First-principles data

Zr2PbBaO6 [P4/mmm] by HSE06@PBE -> computed energy band gap 4.63 eV
Ge3Si5 [Cmm2], uniaxially strained by -0.8% along [010] by MACE-MPA-0 (machine-learned potential) (remark: without LO-TO splitting) -> maximum zone-center phonon frequency (no LO-TO splitting) 408 cm⁻¹
GeBiGa3Te7 [P3m1] by r²SCAN+rVV10 -> volume per atom 28.7 A^3/atom
TlAuAsCl [P3m1] by optB88-vdW (remark: doubtful) -> mean Fermi velocity ⟨v_F⟩ 3.150 10⁵ m/s
SnGe2O6 [C222] by DFT-PBE (remark: doubtful) -> hole effective mass (harmonic mean over directions) 3.917 mₑ
Ir6GeAs [R-3m] by DFT-PBEsol -> ρ 18.31 g cm⁻³, avg. NN distance r_NN 2.514 angstrom, length of lattice vector a 4.321 angstrom, c 21.89 angstrom, average Ir-site bond length (first coordination sphere) 2.788 angstrom
In4AlN5 [R3m] by PET-OMAD-S (machine-learned potential) -> volume per atom 14.5 A^3/atom
antiperovskite GaMn3C [Pm-3m], spin polarisation off by WC (remark: doubtful: it includes the strain energy of another functional's geometry) -> energy referenced to the solution from a ferromagnetic initial guess 166.1 meV per Mn atom
AgLi4F5 [C2/m], (001) plane strained biaxially by -1.5% by DFT-PBEsol -> length of lattice vector a 9.416 angstrom, b 2.791 angstrom, c 8.082 angstrom, ρ 3.992 g cm⁻³, avg. NN distance r_NN 1.979 angstrom, minimum first-shell distance around Li 1.903 angstrom
NbBaS3 [P6_3/mmc] by PET-OMat-S (machine-learned potential) -> volume per atom 24.3 A^3/atom
Al6TaTi [Cmmm], (010) plane strained biaxially by -1.5% by EAM (force field) -> volume per atom 16.8 A^3/atom
Sn4Ge3C [Pm] by DFT-PBEsol -> volume per atom 25.4 A^3/atom
Ge2As2Te5 [P-3m1] by DFT-PBE -> computed lowest direct bandgap 0.411 eV
SnZrCa2O6 [I4/m] by DFT-PBE -> ρ 4.855 g cm⁻³, avg. NN distance r_NN 2.150 angstrom, length of lattice vector a 5.675 angstrom, c 8.200 angstrom, average nearest-neighbor distance at the 6-coordinate Sn site 2.068 angstrom
NbMn [R-3m] by DFT-r2SCAN -> volume per atom 14.8 A^3/atom
Ti3AlC2 [P63/mmc], -1.5% biaxial strain in the (0001) plane by DFT-PBEsol -> density of states within about 0.4 eV of the Fermi energy 0.333 states/eV per atom, strain energy 7.622 meV per atom, mean biaxial stress (tension positive) -6.616 GPa
BiPb2ScO6 [Fm-3m] by DFT-PBE (remark: doubtful) -> ρ 8.735 g cm⁻³, average nearest-neighbor distance at the 6-coordinate Bi site 2.091 angstrom
NiCo4Ru5 [P4/mmm] by DFT-PBEsol (remark: doubtful) -> density of states within about 0.2 eV of the Fermi energy 1.600 states/eV per atom, DOS spin polarization near E_F -40.30 %
TiZrSr2O6 [I4/m] by DFT-PBEsol -> formation energy per atom -3.32 eV/atom
InCuNi2 [F-43m] by DFT-r2SCAN -> density of states within about 0.2 eV of the Fermi energy 0.570 states/eV per atom, mean Fermi velocity ⟨v_F⟩ 5.900 10⁵ m/s
TiHfSrBaO6 [Pmm2] by MACE-MPA-0 (machine-learned potential) -> volume per atom 13.8 A^3/atom
InAlBi2 [P3m1], on the lattice of InAlSb2 by DFT-PBE -> avg. NN distance r_NN 2.746 angstrom, average nearest-neighbor distance at the 4-coordinate Bi site 2.786 angstrom
AlB5N6 [Cm], (001) plane strained biaxially by +0.8% by GFN1-xTB (tight binding) -> volume per atom 6.9 A^3/atom
Ag2ClI [P3m1] by DFT-PBEsol -> formation energy per atom -0.36 eV/atom